Simulation summary

| crystal | system | theory | remark | result |
|---|---|---|---|---|
| V_O filled by two H in amorphous In-Zn-O, In:Zn = 1:2 | averaged over sites | HISS + transition-state theory with r²SCAN prefactors | a learned potential made the glass; not checked against measurements; a larger cell would probably lower r2SCAN's barrier at some sites | log10 rate constant (s⁻¹) for the lowest-barrier formation of H2 from two metal-bound H, q = 0, T = 100 °C -5.6; log10 rate constant (s⁻¹) for the lowest-barrier formation of H2 from two metal-bound H, q = 0, T = 250 °C -0.2; log10 rate constant (s⁻¹) for the lowest-barrier formation of H2 from two metal-bound H, q = 0, T = 400 °C 2.8 |
| interstitial H in a-InGaZnO4 at a reduced density of 5.53 g/cm³ | averaged over sites | HSE06 (relaxed in HSE06) + transition-state theory with r²SCAN prefactors | a learned potential made the glass; not checked against measurements | common logarithm of the proton jump frequency in s⁻¹ from one O to another over the lowest barrier, charge state +1, at 100 °C 5.0; common logarithm of the proton jump frequency in s⁻¹ from one O to another over the lowest barrier, charge state +1, at 250 °C 7.2; common logarithm of the proton jump frequency in s⁻¹ from one O to another over the lowest barrier, charge state +1, at 400 °C 8.4 |
| O vacancy with two H inside, in amorphous InGaZnO (cation ratio In:Ga:Zn = 3:2:1) | averaged over sites | HSE06 + transition-state theory with r²SCAN prefactors | a learned potential made the glass; not checked against measurements; in r2SCAN it would probably ionise first at some sites; a larger cell would probably lower r2SCAN's barrier at some sites | log10 rate constant (s⁻¹) for the lowest-barrier formation of H2 from two metal-bound H, q = 0, T = 100 °C -4.6; log10 rate constant (s⁻¹) for the lowest-barrier formation of H2 from two metal-bound H, q = 0, T = 250 °C 0.4; log10 rate constant (s⁻¹) for the lowest-barrier formation of H2 from two metal-bound H, q = 0, T = 400 °C 3.2 |
| O vacancy with two H inside, in amorphous InGaZnO (cation ratio In:Ga:Zn = 3:1:2) | averaged over sites | HISS + transition-state theory with r²SCAN prefactors | a learned potential made the glass; not checked against measurements; in r2SCAN it would probably ionise first at some sites | lg(k/s⁻¹) for the lowest-barrier H jump from metal to metal at 100 °C in charge state 0 3.2; lg(k/s⁻¹) for the lowest-barrier H jump from metal to metal at 250 °C in charge state 0 5.9; lg(k/s⁻¹) for the lowest-barrier H jump from metal to metal at 400 °C in charge state 0 7.3 |
| O vacancy holding one H in amorphous Ga-Zn oxide (Ga:Zn = 1:2) | averaged over sites | HISS + transition-state theory with r²SCAN prefactors | a learned potential made the glass; not checked against measurements | lg(k/s⁻¹) for the lowest-barrier H jump from metal to metal at 100 °C in charge state +1 -13.2; lg(k/s⁻¹) for the lowest-barrier H jump from metal to metal at 250 °C in charge state +1 -5.5; lg(k/s⁻¹) for the lowest-barrier H jump from metal to metal at 400 °C in charge state +1 -1.3 |
| an interstitial H2 molecule in amorphous In-Ga-Zn oxide (In:Ga:Zn = 4:2:3) | mean over sites beside voids | HISS + transition-state theory with r²SCAN prefactors | a learned potential made the glass; not checked against measurements | log10 of the per-second rate, lowest barrier, for H2 → metal-site H + hydroxyl at charge 0 and 100 °C 5.9; log10 of the per-second rate, lowest barrier, for H2 → metal-site H + hydroxyl at charge 0 and 250 °C 7.7; log10 of the per-second rate, lowest barrier, for H2 → metal-site H + hydroxyl at charge 0 and 400 °C 8.8 |
| O vacancy in amorphous In–Ga–O with a cation ratio In:Ga of 3:1 | averaged over sites | DD-PBE0 + transition-state theory with r²SCAN prefactors | a learned potential made the glass; not checked against measurements | order of magnitude (log10) of the per-second rate of the vacancy's lowest-barrier move at 100 °C, charge state +2 6.2; order of magnitude (log10) of the per-second rate of the vacancy's lowest-barrier move at 250 °C, charge state +2 8.1; order of magnitude (log10) of the per-second rate of the vacancy's lowest-barrier move at 400 °C, charge state +2 9.2 |
| H_i in a-In-Ga-Zn-O (In:Ga:Zn = 1:4:1) | averaged over sites | DD-PBE0 + transition-state theory with r²SCAN prefactors | a learned potential made the glass; not checked against measurements; in r2SCAN it would probably ionise first at some sites | lg(k/s⁻¹) for the lowest-barrier H jump from metal to metal at 100 °C in charge state -1 0.7; lg(k/s⁻¹) for the lowest-barrier H jump from metal to metal at 250 °C in charge state -1 4.2; lg(k/s⁻¹) for the lowest-barrier H jump from metal to metal at 400 °C in charge state -1 6.2 |
| molecular H2 trapped interstitially in an amorphous In/Ga/Zn oxide, In:Ga:Zn = 1:3:2 | averaged over void-adjacent sites | HSE06 (relaxed in HSE06) + transition-state theory with r²SCAN prefactors | a learned potential made the glass; not checked against measurements | log10 of the per-second rate, lowest barrier, for H2 → metal-site H + hydroxyl at charge 0 and 100 °C 2.4; log10 of the per-second rate, lowest barrier, for H2 → metal-site H + hydroxyl at charge 0 and 250 °C 5.1; log10 of the per-second rate, lowest barrier, for H2 → metal-site H + hydroxyl at charge 0 and 400 °C 6.6 |
| O vacancy with two H inside, in amorphous InGaZnO (cation ratio In:Ga:Zn = 5:1:3) | averaged over sites | HSE06 + transition-state theory with r²SCAN prefactors | a learned potential made the glass; not checked against measurements | lg(k/s⁻¹) for the lowest-barrier H jump from metal to metal at 100 °C in charge state 0 2.3; lg(k/s⁻¹) for the lowest-barrier H jump from metal to metal at 250 °C in charge state 0 5.5; lg(k/s⁻¹) for the lowest-barrier H jump from metal to metal at 400 °C in charge state 0 7.3 |
| H_i in a-In-Ga-O (In:Ga = 1:2) | averaged over sites | HISS + transition-state theory with r²SCAN prefactors | a learned potential made the glass; not checked against measurements; in r2SCAN it would probably ionise first at some sites; a larger cell would probably lower r2SCAN's barrier at most sites | log10 rate constant (s⁻¹) at 100 °C for transfer of H from metal to oxygen forming OH, lowest-barrier path, charge state -1 -5.0; log10 rate constant (s⁻¹) at 250 °C for transfer of H from metal to oxygen forming OH, lowest-barrier path, charge state -1 0.3; log10 rate constant (s⁻¹) at 400 °C for transfer of H from metal to oxygen forming OH, lowest-barrier path, charge state -1 3.2 |
| H_i in a-In-Ga-Zn-O (In:Ga:Zn = 2:3:1) | averaged over sites | HSE06 (relaxed in HSE06) + transition-state theory with r²SCAN prefactors | a learned potential made the glass; not checked against measurements; only 13 of 32 sites gave a value; in r2SCAN it would probably ionise first at some sites; a larger cell would probably lower r2SCAN's barrier at some sites | log10 rate constant (s⁻¹) at 100 °C for transfer of H from metal to oxygen forming OH, lowest-barrier path, charge state -1 -1.0; log10 rate constant (s⁻¹) at 250 °C for transfer of H from metal to oxygen forming OH, lowest-barrier path, charge state -1 3.1; log10 rate constant (s⁻¹) at 400 °C for transfer of H from metal to oxygen forming OH, lowest-barrier path, charge state -1 5.4 |
| O vacancy with two H inside, in amorphous InGaZnO (cation ratio In:Ga:Zn = 1:2:1) | averaged over sites | DD-PBE0 + transition-state theory with r²SCAN prefactors | a learned potential made the glass; not checked against measurements | log10 of the lowest-barrier hop rate per second, two H on metals → one H on metal + hydroxyl, charge 0, 100 °C -2.2; log10 of the lowest-barrier hop rate per second, two H on metals → one H on metal + hydroxyl, charge 0, 250 °C 2.1; log10 of the lowest-barrier hop rate per second, two H on metals → one H on metal + hydroxyl, charge 0, 400 °C 4.5 |
| an O vacancy holding one H in amorphous Ga2O3 | mean over sites | r²SCAN + transition-state theory | a learned potential made the glass; not checked against measurements | lg(k/s⁻¹) for the lowest-barrier H jump from metal to metal at 100 °C in charge state +1 -8.1; lg(k/s⁻¹) for the lowest-barrier H jump from metal to metal at 250 °C in charge state +1 -1.9; lg(k/s⁻¹) for the lowest-barrier H jump from metal to metal at 400 °C in charge state +1 1.5 |
| an interstitial H2 molecule in amorphous In-Ga-Zn oxide (In:Ga:Zn = 1:1:4) | mean over sites beside voids | HISS + transition-state theory with r²SCAN prefactors | a learned potential made the glass; not checked against measurements | log10 k for the minimum-barrier hop of H2 to a new site (k in s⁻¹), q = 0, at 100 °C -0.2; log10 k for the minimum-barrier hop of H2 to a new site (k in s⁻¹), q = 0, at 250 °C 3.3; log10 k for the minimum-barrier hop of H2 to a new site (k in s⁻¹), q = 0, at 400 °C 5.3 |
| H_i in a-Ga-Zn-O (Ga:Zn = 1:5) | averaged over sites | HSE06 + transition-state theory with r²SCAN prefactors | a learned potential made the glass; not checked against measurements | lg(k/s⁻¹) for the lowest-barrier H jump from metal to metal at 100 °C in charge state -1 2.2; lg(k/s⁻¹) for the lowest-barrier H jump from metal to metal at 250 °C in charge state -1 5.4; lg(k/s⁻¹) for the lowest-barrier H jump from metal to metal at 400 °C in charge state -1 7.1 |
| H_i in a-Ga-Zn-O (Ga:Zn = 1:1) | averaged over sites | HSE06 (relaxed in HSE06) + transition-state theory with r²SCAN prefactors | a learned potential made the glass; not checked against measurements | common logarithm of the proton jump frequency in s⁻¹ from one O to another over the lowest barrier, charge state +1, at 100 °C 3.9; common logarithm of the proton jump frequency in s⁻¹ from one O to another over the lowest barrier, charge state +1, at 250 °C 6.4; common logarithm of the proton jump frequency in s⁻¹ from one O to another over the lowest barrier, charge state +1, at 400 °C 7.9 |
| molecular H2 trapped interstitially in an amorphous In/Ga/Zn oxide, In:Ga:Zn = 3:1:1 | averaged over void-adjacent sites | HSE06 + transition-state theory with r²SCAN prefactors | a learned potential made the glass; not checked against measurements | log10 k for the minimum-barrier hop of H2 to a new site (k in s⁻¹), q = 0, at 100 °C -2.8; log10 k for the minimum-barrier hop of H2 to a new site (k in s⁻¹), q = 0, at 250 °C 1.5; log10 k for the minimum-barrier hop of H2 to a new site (k in s⁻¹), q = 0, at 400 °C 3.9 |
| an O vacancy holding one H in amorphous In-Ga-Zn oxide (In:Ga:Zn = 2:1:1) | mean over sites | HSE06 (relaxed in HSE06) + transition-state theory with r²SCAN prefactors | a learned potential made the glass; not checked against measurements | lg(k/s⁻¹) for the lowest-barrier H jump from metal to metal at 100 °C in charge state +1 -9.9; lg(k/s⁻¹) for the lowest-barrier H jump from metal to metal at 250 °C in charge state +1 -3.3; lg(k/s⁻¹) for the lowest-barrier H jump from metal to metal at 400 °C in charge state +1 0.4 |
| an interstitial H2 molecule in amorphous In-Ga-Zn oxide (In:Ga:Zn = 5:1:6) | mean over sites beside voids | DD-PBE0 + transition-state theory with r²SCAN prefactors | a learned potential made the glass; not checked against measurements | log10 k for the minimum-barrier hop of H2 to a new site (k in s⁻¹), q = 0, at 100 °C -1.1; log10 k for the minimum-barrier hop of H2 to a new site (k in s⁻¹), q = 0, at 250 °C 2.9; log10 k for the minimum-barrier hop of H2 to a new site (k in s⁻¹), q = 0, at 400 °C 5.0 |
| H_i in a-In-Ga-Zn-O (In:Ga:Zn = 2:1:3) | averaged over sites | HISS + transition-state theory with r²SCAN prefactors | a learned potential made the glass; not checked against measurements; only 10 of 28 sites gave a value; in r2SCAN it would probably ionise first at some sites; a larger cell would probably lower r2SCAN's barrier at most sites | log10 rate constant (s⁻¹) at 100 °C for transfer of H from metal to oxygen forming OH, lowest-barrier path, charge state -1 -2.0; log10 rate constant (s⁻¹) at 250 °C for transfer of H from metal to oxygen forming OH, lowest-barrier path, charge state -1 2.3; log10 rate constant (s⁻¹) at 400 °C for transfer of H from metal to oxygen forming OH, lowest-barrier path, charge state -1 4.8 |
| H_i in a-In-Ga-O (In:Ga = 2:1) | averaged over sites | DD-PBE0 + transition-state theory with r²SCAN prefactors | a learned potential made the glass; not checked against measurements | common logarithm of the proton jump frequency in s⁻¹ from one O to another over the lowest barrier, charge state +1, at 100 °C 4.2; common logarithm of the proton jump frequency in s⁻¹ from one O to another over the lowest barrier, charge state +1, at 250 °C 6.7; common logarithm of the proton jump frequency in s⁻¹ from one O to another over the lowest barrier, charge state +1, at 400 °C 8.1 |
| V_O filled by two H in amorphous In-Zn-O, In:Zn = 5:1 | averaged over sites | HSE06 + transition-state theory with r²SCAN prefactors | a learned potential made the glass; not checked against measurements; a larger cell would probably lower r2SCAN's barrier at some sites | log10 of the lowest-barrier hop rate per second, two H on metals → one H on metal + hydroxyl, charge 0, 100 °C 0.0; log10 of the lowest-barrier hop rate per second, two H on metals → one H on metal + hydroxyl, charge 0, 250 °C 3.8; log10 of the lowest-barrier hop rate per second, two H on metals → one H on metal + hydroxyl, charge 0, 400 °C 6.0 |
| O vacancy holding one H in amorphous In-Ga oxide (In:Ga = 1:5) | averaged over sites | HSE06 + transition-state theory with r²SCAN prefactors | a learned potential made the glass; not checked against measurements | lg(k/s⁻¹) for the lowest-barrier H jump from metal to metal at 100 °C in charge state +1 -6.5; lg(k/s⁻¹) for the lowest-barrier H jump from metal to metal at 250 °C in charge state +1 -0.9; lg(k/s⁻¹) for the lowest-barrier H jump from metal to metal at 400 °C in charge state +1 2.2 |
| O vacancy holding one H in amorphous In-Zn oxide (In:Zn = 1:5) | averaged over sites | DD-PBE0 + transition-state theory with r²SCAN prefactors | a learned potential made the glass; not checked against measurements; in r2SCAN it would probably ionise first at some sites | log10 rate constant (s⁻¹) at 100 °C for transfer of H from metal to oxygen forming OH, lowest-barrier path, charge state +1 -3.5; log10 rate constant (s⁻¹) at 250 °C for transfer of H from metal to oxygen forming OH, lowest-barrier path, charge state +1 1.2; log10 rate constant (s⁻¹) at 400 °C for transfer of H from metal to oxygen forming OH, lowest-barrier path, charge state +1 4.0 |
| O vacancy with two H inside, in amorphous InGaZnO (cation ratio In:Ga:Zn = 4:1:1) | averaged over sites | DD-PBE0 + transition-state theory with r²SCAN prefactors | a learned potential made the glass; not checked against measurements; in r2SCAN it would probably ionise first at some sites; a larger cell would probably lower r2SCAN's barrier at most sites | log10 rate constant (s⁻¹) for the lowest-barrier formation of H2 from two metal-bound H, q = 0, T = 100 °C -4.4; log10 rate constant (s⁻¹) for the lowest-barrier formation of H2 from two metal-bound H, q = 0, T = 250 °C 0.8; log10 rate constant (s⁻¹) for the lowest-barrier formation of H2 from two metal-bound H, q = 0, T = 400 °C 3.7 |
| H_i in a-In-Zn-O (In:Zn = 1:3) | averaged over sites | r²SCAN + transition-state theory | a learned potential made the glass; not checked against measurements | common logarithm of the proton jump frequency in s⁻¹ from one O to another over the lowest barrier, charge state +1, at 100 °C 6.0; common logarithm of the proton jump frequency in s⁻¹ from one O to another over the lowest barrier, charge state +1, at 250 °C 8.0; common logarithm of the proton jump frequency in s⁻¹ from one O to another over the lowest barrier, charge state +1, at 400 °C 9.1 |
| molecular H2 at an interstitial site in a-Ga-Zn-O (Ga:Zn atomic ratio 5:1) | averaged over void-adjacent sites | HSE06 + transition-state theory with r²SCAN prefactors | a learned potential made the glass; not checked against measurements | log10 k for the minimum-barrier hop of H2 to a new site (k in s⁻¹), q = 0, at 100 °C -0.3; log10 k for the minimum-barrier hop of H2 to a new site (k in s⁻¹), q = 0, at 250 °C 3.3; log10 k for the minimum-barrier hop of H2 to a new site (k in s⁻¹), q = 0, at 400 °C 5.3 |
| V_O filled by two H in amorphous Ga-Zn-O, Ga:Zn = 2:1 | averaged over sites | HISS + transition-state theory with r²SCAN prefactors | a learned potential made the glass; not checked against measurements | lg(k/s⁻¹) for the lowest-barrier H jump from metal to metal at 100 °C in charge state 0 1.2; lg(k/s⁻¹) for the lowest-barrier H jump from metal to metal at 250 °C in charge state 0 4.6; lg(k/s⁻¹) for the lowest-barrier H jump from metal to metal at 400 °C in charge state 0 6.5 |
| molecular H2 at an interstitial site in a-In-Zn-O (In:Zn atomic ratio 1:1) | averaged over void-adjacent sites | HISS + transition-state theory with r²SCAN prefactors | a learned potential made the glass; not checked against measurements | log10 of the per-second rate, lowest barrier, for H2 → metal-site H + hydroxyl at charge 0 and 100 °C 6.2; log10 of the per-second rate, lowest barrier, for H2 → metal-site H + hydroxyl at charge 0 and 250 °C 7.8; log10 of the per-second rate, lowest barrier, for H2 → metal-site H + hydroxyl at charge 0 and 400 °C 8.7 |
| molecular H2 at an interstitial site in a-In-Zn-O (In:Zn atomic ratio 2:1) | averaged over void-adjacent sites | DD-PBE0 + transition-state theory with r²SCAN prefactors | a learned potential made the glass; not checked against measurements; only 4 of 8 sites gave a value | log10 of the lowest-barrier hop's rate per second (charge 0, from one H on metal and a hydroxyl to H2, at 100 °C) 4.6; log10 of the lowest-barrier hop's rate per second (charge 0, from one H on metal and a hydroxyl to H2, at 250 °C) 7.1; log10 of the lowest-barrier hop's rate per second (charge 0, from one H on metal and a hydroxyl to H2, at 400 °C) 8.4 |
| H_i in a-In-Ga-Zn-O (In:Ga:Zn = 1:1:2) | averaged over sites | HSE06 + transition-state theory with r²SCAN prefactors | a learned potential made the glass; not checked against measurements; only 11 of 32 sites gave a value; in r2SCAN it would probably ionise first at some sites; a larger cell would probably lower r2SCAN's barrier at most sites | log10 rate constant (s⁻¹) at 100 °C for transfer of H from metal to oxygen forming OH, lowest-barrier path, charge state -1 -2.6; log10 rate constant (s⁻¹) at 250 °C for transfer of H from metal to oxygen forming OH, lowest-barrier path, charge state -1 1.9; log10 rate constant (s⁻¹) at 400 °C for transfer of H from metal to oxygen forming OH, lowest-barrier path, charge state -1 4.5 |